Formula & Space group & Case & Method & Remark & Result \\
\hline
Mn4Cu2Ga2N & P4/mmm & - & r2SCAN & - & elongation of the Wulff shape 1; particle flatness (Wulff model) 1.141; Wulff area fraction of the main facet family 32 %; weighted surface energy of the Wulff shape 1.33 J/m2; 5 nm particle formation energy -0.131 eV per atom; sphericity of the Wulff shape 0.94 \\
C₅N₃Ti₁₆ & Cm, no. 8 & - & r2SCAN & - & elongation of the Wulff shape 1.08; particle flatness (Wulff model) 1.01; weighted surface energy of the Wulff shape 2.323 J/m2; 5 nm particle formation energy -0.749 eV per atom; sphericity of the Wulff shape 0.94 \\
As₃₂Be₁₅CaSi₁₆ & I-4, no. 82 & - & r2SCANh & - & total magnetic moment per atom 0.00 μB/atom \\
Hf₄N₃Si & P6₃/mmc, no. 194 & interstitial H & r2SCAN & - & binding energy of an extra hydrogen atom to the host lattice -0.10 eV; relaxation volume of one H interstitial 1.9 Å^3; H-induced change in net cell magnetic moment (one atom added) 0.00 Bohr magnetons \\
europium indium oxide Eu₃InO & Pm-3m, no. 221 & (100)-oriented surface & RPBE & - & non-dissociative N₂ adsorption energy with the RPBE functional -1.01 eV \\
GeSbSeTe₂ & Cmc2₁, no. 36 & (001)-oriented surface & r2SCAN+rVV10 & - & surface energy 0.33 J/m2 \\
Cs3Sb2Cl9 & Pnma & - & r2SCAN+rVV10 & - & lowest zone-centre optical mode frequency 24 cm^-1; maximum zone-center phonon frequency with LO-TO splitting 305 cm^-1 \\
magnesium hafnium titanium nitride Mg₂HfTi₂N₅ & Immm, no. 71 & - & r2SCAN & - & total magnetic moment per atom 0.00 μB/atom \\
intermetallic Gd₃Ni₆Al₂ & Im-3m, no. 229 & (100)-oriented surface & r2SCAN & - & surface energy 1.59 J/m2 \\
C14 zirconium dialuminide & P6₃/mmc, no. 194 & (10-10)-oriented surface & r2SCAN & - & adsorption energy of the undissociated H₂ molecule with the r²SCAN meta-GGA -0.38 eV \\
fluorite-type platinum dialuminide & - & elements: metals & r2SCANh & - & energy cost of the most favourable interchange of two atoms of different species 3.38 eV \\
Mg₄Se₃Te & R3m, no. 160 & - & r2SCAN with spin-orbit coupling, ΔSCF scaled to measurement & - & position of the A absorption band of Sb³⁺ 2.01 eV \\
VSe2 & P63/mmc & - & r2SCAN+rVV10 & the magnetic order is undecided & total magnetic moment per atom 0.00 μB/atom \\
PF5 & P63/mmc & - & r2SCAN+rVV10 & - & atomic volume 12.5 Å3/atom \\
scandium titanium oxide Sc₂TiO₅ & Cmc2₁, no. 36 & - & HSE06 with spin-orbit coupling where it matters, at 300 K & - & n-type DOS effective mass m_d* at the HSE06 level 6.47 m₀ \\
lead nickel tantalum oxide PbNi₇Ta₁₆O₄₈ & P-1, no. 2 & (010)-oriented surface & r2SCAN+U & - & surface energy 1.24 J/m2 \\